{"compound": "Ge2 Si2 Ta1 W1(010) slab", "space_group": "Amm2", "system": "7.0 Å thick layer", "method": "DFT (PBEsol)", "density of states within about 0.2 eV of the Fermi level [states/eV per atom]": 0.689}
{"compound": "Nb1 S2", "space_group": "R3̄m", "system": "atomically thin sheet, 2 ML", "method": "LDA+SOC", "density of states within about 0.2 eV of the Fermi level [states/eV per atom]": 0.582}
{"compound": "Pt1 Te1", "space_group": "R3̄m", "method": "vdW-DF-C09", "density of states within about 0.2 eV of the Fermi level [states/eV per atom]": 0.477, "mean Fermi velocity [10⁵ m/s]": 7.675}
{"compound": "PdNiAlBi", "space_group": "Pmn21", "system": "(100) surface, 12.5 Å film", "method": "DFT (PBE)", "density of states within about 0.2 eV of the Fermi level [states/eV per atom]": 0.473}
{"compound": "C1 Ge1 Sn2(100) slab", "space_group": "Pmn2₁", "system": "5.8 Å thick layer", "method": "DFT-LDA", "density of states within about 0.2 eV of the Fermi level [states/eV per atom]": 0.643}
{"compound": "CoAl5", "system": "(001) film, about 13 Å thick ({111} on the underlying cubic axes), with In for the outermost Al", "method": "DFT (PBEsol)", "density of states within about 0.2 eV of the Fermi level [states/eV per atom]": 0.560}
{"compound": "Ir1 Mo1 O5(010) slab", "space_group": "Amm2", "system": "7.9 Å thick layer", "method": "DFT (PBE)", "density of states within about 0.2 eV of the Fermi level [states/eV per atom]": 0.328}
{"compound": "Al1 Cu1", "system": "film, in (110) orientation,, about 10 Å thick, with bismuth in place of the outermost aluminum", "method": "r2SCAN meta-GGA", "density of states within about 0.2 eV of the Fermi level [states/eV per atom]": 0.416}
{"compound": "RuB2", "space_group": "Pmmn", "system": "(100) surface, 8.5 Å film", "method": "r2SCAN meta-GGA", "density of states within about 0.2 eV of the Fermi level [states/eV per atom]": 0.267}
{"compound": "Cu2 Ni2 Ru1", "space_group": "C2/m", "method": "DFT (PBEsol)", "density of states within about 0.2 eV of the Fermi level [states/eV per atom]": 1.140, "spin polarisation near the Fermi level [%]": -19.71, "largest spin moment on one atom [μB]": 0.925}
{"compound": "As2 Cu1 Ni1 Sr1(100) slab", "space_group": "I4̄m2", "system": "6.2 Å thick layer", "method": "DFT-LDA", "density of states within about 0.2 eV of the Fermi level [states/eV per atom]": 0.559}
{"compound": "WMoGe2", "space_group": "P-3m1", "system": "(10-10) surface, 5.4 Å film", "method": "DFT (PBEsol)", "density of states within about 0.2 eV of the Fermi level [states/eV per atom]": 0.610}
{"compound": "rock-salt ZrN", "space_group": "Fm3̄m", "method": "PW91", "density of states within about 0.2 eV of the Fermi level [states/eV per atom]": 0.328, "mean Fermi velocity [10⁵ m/s]": 10.30}
{"compound": "Pa1 Pt3(0001) slab", "space_group": "P6₃/mmc", "system": "5.0 Å thick layer", "method": "r2SCAN meta-GGA", "density of states within about 0.2 eV of the Fermi level [states/eV per atom]": 0.445}
{"compound": "C1 N1 Ti2(110) slab", "space_group": "P4/mmm", "system": "10.7 Å thick layer", "method": "r2SCAN meta-GGA", "density of states within about 0.2 eV of the Fermi level [states/eV per atom]": 0.311}
{"compound": "TaN", "space_group": "P-62m", "method": "DFT (PBE)", "density of states within about 0.2 eV of the Fermi level [states/eV per atom]": 0.092}